Task: estimate the r2SCAN result for a neutral phosphorus vacancy (V_P) in Ni7GaP2 (nickel gallium phosphide) (I4/mmm) (50-atom simulation cell).
Answer: mean outward shift of the defect site's first shell of neighbours -0.051 Å and largest shift of a host atom 0.083 Å

Task: estimate the BEEF-vdW result for a sheet of Fe2NiTe2 (Ibam) (1 layer).
Answer: work function 4.42 eV

Task: estimate the HSE06 result for the (110) surface of Sc2RuPd (P4/mmm) (9.1 Å film).
Answer: density of states within about 0.2 eV of the Fermi level 0.507 states/eV per atom

Q: What does r2SCAN give for Ag substituting for Mg in BaMgZn2 (R-3m) (25% Ag)?
A: The lattice constant a is 4.610 Å, the lattice constant c is 17.76 Å, the mean distance from the doped site to its 6 nearest neighbours is 2.641 Å and the change in volume per atom is -1.771 %.

Task: estimate the PBEsol result for Ta substituting for Zr in HfZr2B6 (P6/mmm) (1 in 12).
Answer: density of states within about 0.4 eV of the Fermi level 0.119 states/eV per atom

Q: What does mTASK give for a (11-20)-oriented surface of Hf2CN4 (P-3m1) (3.5 Å thick)?
A: The ionization potential is 4.52 eV.

Q: What does PBEsol give for Sr3Pd2Cd2 (Immm) (remark: doubtful: it relaxed to a cell whose proportions differ from the given one's by over 8%)?
A: The calculated band gap is 0.00 eV.

Q: What does rev-vdW-DF2 give for the (100) surface of YRh2B2C (I4/mmm) (7.5 Å film) (remark: doubtful: it includes the strain energy of another functional's geometry)?
A: The surface energy is 2.16 J/m2.